First-principles data

Formula  Space group  System  Functional  Remark  ΔE_sub [eV]
hexagonal Ga3 Hf3 Sb3 Ti7  P-62m  Ge at the Sb position (GeSb), on 1 of 6 sublattice sites  PBEsol  -  -0.51
cubic Co3 V1  Pm-3m  Nb at the Co position (Nb_Co), on 1 of 24 sublattice sites  PBEsol  -  1.21
full-Heusler FeCo2Ge  -  Cr at the Co position (CrCo), on 1 of 16 sublattice sites  r2SCAN+rVV10  doubtful: it includes the strain energy of another functional's geometry  0.91
Ag2Zn2Sn  P4/mbm  Li substituting for Zn, 1 in 12  PET-OMat-S (machine-learned potential)  -  -0.59
trigonal Mo1 N5 Ta1 W3  P3m1  O at the N position (ON) (site 1 of 5), on 1 of 20 sublattice sites  HSE06  -  -0.15
AgGa6  P4/mmm  Al substituting for Ga (12-fold site), 1 in 24  vdW-DF3-opt2  doubtful: it includes the strain energy of another functional's geometry  -0.07
trigonal In3 Pd2  P-3m1  Co at the Pd position (CoPd), on 1 of 12 sublattice sites  PBEsol  -  1.37
RhPt3Zn4  P4/mmm  Ga substituting for Zn, 1 in 16  r2SCAN+SOC  doubtful: it includes the strain energy of another functional's geometry  -0.25
orthorhombic aluminum titanate  Cmc2_1  Si at the Al position (SiAl) (site 1 of 2), on 1 of 12 sublattice sites  PBEsol  -  1.85
tetragonal Co2 Fe1 Mn1 Ni4  P4/mmm  Pt at the Co position (PtCo) (next to 4 Mn and 8 Ni), on 1 of 8 sublattice sites  MS0  doubtful: it includes the strain energy of another functional's geometry  -0.70
rhombohedral Bi1 Li2 O6 Ta1  R3  Ti at the Ta position (TiTa), on 1 of 4 sublattice sites  r2SCAN  -  2.71
tetragonal dichromium boride  I4/mcm  Te at the B position (TeB), on 1 of 8 sublattice sites  PBEsol  -  6.48
tetragonal Cs5 Cu1 O2 Te1  P4/mmm  Zn at the Cu position (ZnCu), on 1 of 4 sublattice sites  PBEsol  -  0.14
rhombohedral Al8 Ni6 Zn1  R-3  Cu at the Al position (CuAl) (11-fold site), on 1 of 16 sublattice sites  LDA  doubtful: it includes the strain energy of another functional's geometry  1.44
Sn4Ge3Si3  Cm  Bi substituting for Ge (site 1 of 3), 1 in 9  PBEsol  -  0.63
InAl7As8  Pmm2  Pb substituting for In, 1 in 4  PBEsol  doubtful  1.47